First-principles data

formula  case  method  remark  reaction energy per molecule (from the uncoated surface and the gas, negative if favourable) [eV]
bare Cu(100)  ordered monolayer of the sulfonic acid C18H38O3S (R-SO3H → RSO3* + ½ H2, R = octadecyl), 5.26 molecules per nm², 2 per cell  optB88-vdW on rev-vdW-DF2 geometries  not checked against measurements  -3.52